Computed values

r²SCAN, against HSE06's band edges predicts that interstitial H in Ga2Ge2O7 [C2/c] has a donor CTL below the CB minimum of 0.39 eV, a trap depth of the deepest defect level, relative to the nearest band edge of 0.39 eV and a formation energy of interstitial H⁺ with the Fermi level at the valence band maximum (H$_{2}$ gas reference) of -2.80 eV.
r²SCAN+rVV10, against HSE06's band edges gives a H interstitial defect in InAl$_{2}$Sb$_{3}$ [P6$_{3}$mc] a donor CTL below the CB minimum of 1.14 eV, an acceptor ionisation energy (E$_{A}$ − E$_{V}$) of 0.21 eV, a trap depth of the deepest defect level, relative to the nearest band edge of 0.21 eV and an E$_{f}$(H_i⁺, E$_{F}$ = E$_{VBM}$) of 1.62 eV.
r²SCAN, against HSE06's band edges predicts that a C-on-N substitution in Zn$_{2}$GaTaN$_{4}$ [Pbca] has a donor CTL below the CB minimum of 3.37 eV, a dopant acceptor ionization energy E$_{A}$ − E$_{V}$ of 0.94 eV and a trap depth of the deepest defect level, relative to the nearest band edge of 0.94 eV.
r²SCAN, against HSE06's band edges predicts that a H interstitial defect in wurtzite AlSb has a donor CTL below the CB minimum of 1.10 eV, an acceptor ionisation energy (E$_{A}$ − E$_{V}$) of 0.51 eV, a trap depth of the deepest defect level, relative to the nearest band edge of 0.51 eV and an E$_{f}$(H_i⁺, E$_{F}$ = E$_{VBM}$) of 1.49 eV.
r²SCAN+rVV10, against HSE06's band edges predicts that interstitial H in MgCdIn2I6 [P21/m] has a donor CTL below the CB minimum of 1.09 eV, an acceptor ionisation energy (E$_{A}$ − E$_{V}$) of 1.28 eV, a trap depth of the deepest defect level, relative to the nearest band edge of 1.09 eV and an E$_{f}$(H_i⁺, E$_{F}$ = E$_{VBM}$) of 0.59 eV.
r²SCAN, against HSE06's band edges predicts that a N-on-O substitution in SnSi$_{2}$O$_{5}$ [Pnna] has a donor CTL below the CB minimum of 3.28 eV, an acceptor ionisation energy (E$_{A}$ − E$_{V}$) of 1.46 eV and an energy depth of the deepest N-related level of 1.46 eV.
r²SCAN, against HSE06's band edges predicts that a Cu interstitial defect in Y$_{2}$W$_{3}$O$_{12}$ [P2$_{1}$3] has a donor CTL below the CB minimum of 1.20 eV, an acceptor ionisation energy (E$_{A}$ − E$_{V}$) of 5.25 eV and a trap depth of the deepest defect level, relative to the nearest band edge of 1.48 eV.
r²SCAN, against HSE06's band edges predicts that a H interstitial defect in ilmenite-type CuVO$_{3}$ [R-3] has a donor CTL below the CB minimum of 0.55 eV, a trap depth of the deepest defect level, relative to the nearest band edge of 0.55 eV and an E$_{f}$(H_i⁺, E$_{F}$ = E$_{VBM}$) of 0.10 eV.
r²SCAN, against HSE06's band edges predicts that a N-on-O substitution in CaPbAlNbO$_{6}$ [R3] has a donor CTL below the CB minimum of 2.98 eV, an acceptor ionisation energy (E$_{A}$ − E$_{V}$) of 1.02 eV and an energy depth of the deepest N-related level of 1.02 eV.
r²SCAN+rVV10, against HSE06's band edges predicts that Cl on O's site in Sr2Bi2W3SiO16 [P-4] has a donor CTL below the CB minimum of 1.03 eV and a trap depth of the deepest defect level, relative to the nearest band edge of 1.03 eV.
r²SCAN, against HSE06's band edges gives a H interstitial defect in wurtzite BeTe a donor CTL below the CB minimum of 2.22 eV, an acceptor ionisation energy (E$_{A}$ − E$_{V}$) of 0.69 eV, a trap depth of the deepest defect level, relative to the nearest band edge of 0.69 eV and an E$_{f}$(H_i⁺, E$_{F}$ = E$_{VBM}$) of 1.69 eV.
r²SCAN+rVV10, against HSE06's band edges predicts that a H interstitial defect in Nb$_{3}$TeI$_{7}$ [P3m1] has a donor CTL below the CB minimum of 0.58 eV and a trap depth of the deepest defect level, relative to the nearest band edge of 0.58 eV.
r²SCAN+rVV10, against HSE06's band edges gives a H interstitial defect in MgBe$_{3}$Te$_{4}$ [P-4m2] a donor CTL below the CB minimum of 1.93 eV, an acceptor ionisation energy (E$_{A}$ − E$_{V}$) of 0.69 eV, a trap depth of the deepest defect level, relative to the nearest band edge of 0.69 eV and an E$_{f}$(H_i⁺, E$_{F}$ = E$_{VBM}$) of 1.39 eV.
r²SCAN, against HSE06's band edges gives P on S's site in Li2CdSiS4 [Pmn21] a donor CTL below the CB minimum of 2.49 eV, a dopant acceptor ionization energy E$_{A}$ − E$_{V}$ of 2.05 eV and a trap depth of the deepest defect level, relative to the nearest band edge of 1.82 eV.
r²SCAN, against HSE06's band edges predicts that a F interstitial defect in TiGe$_{2}$O$_{6}$ [P4$_{2}$/mnm] has a donor CTL below the CB minimum of 1.42 eV, an acceptor ionisation energy (E$_{A}$ − E$_{V}$) of 1.86 eV and a trap depth of the deepest defect level, relative to the nearest band edge of 1.42 eV.
r²SCAN+rVV10, against HSE06's band edges gives a H interstitial defect in ZnBe$_{4}$Te$_{5}$ [I-4] a donor CTL below the CB minimum of 1.91 eV, an acceptor ionisation energy (E$_{A}$ − E$_{V}$) of 0.85 eV, a trap depth of the deepest defect level, relative to the nearest band edge of 0.85 eV and an E$_{f}$(H_i⁺, E$_{F}$ = E$_{VBM}$) of 1.46 eV.